At the r2SCAN meta-GGA level, Pd2Ni3La [P6/mmm] shows a K_0 of 137 GPa.

At the r2SCAN meta-GGA level, GaRh2Sr [R-3m] shows a K_0 of 111 GPa.

According to r2SCAN meta-GGA, RuGaCa2O6 [P2_1/c] has a K_0 of 183 GPa.

At the r2SCAN meta-GGA level, W8Ta [I4/mmm] shows a K_0 of 306 GPa.

According to r2SCAN meta-GGA, SnAlTi4 [C2/m] has a K_0 of 122 GPa.

According to r2SCAN meta-GGA, Au3Mg4As [R-3m] has a K_0 of 67 GPa.

At the r2SCAN meta-GGA level, CsBF4 [Pnma] shows a K_0 of 16 GPa.

According to r2SCAN+rVV10, C12H18O4 [Cc] has a K_0 of 12 GPa.

At the r2SCAN meta-GGA level, GaLaSrO4 [I4mm] shows a K_0 of 155 GPa.

According to r2SCAN meta-GGA, Ta5Co [C2/m] has a K_0 of 202 GPa.

According to r2SCAN meta-GGA, LaNiRhAs2 [P4/nmm] has a K_0 of 133 GPa.

According to r2SCAN+rVV10, In2BiLaSe4 [P2/m] has a K_0 of 39 GPa.

According to r2SCAN meta-GGA, Ag3PtLa4 [P4/mmm] has a K_0 of 62 GPa.

According to r2SCAN meta-GGA, GaCoMnNb [I-4m2] has a K_0 of 147 GPa.

At the r2SCAN meta-GGA level, PdSrBN [P4/nmm] shows a K_0 of 110 GPa.

At the r2SCAN meta-GGA level, GaCr6As [R-3] shows a K_0 of 88 GPa.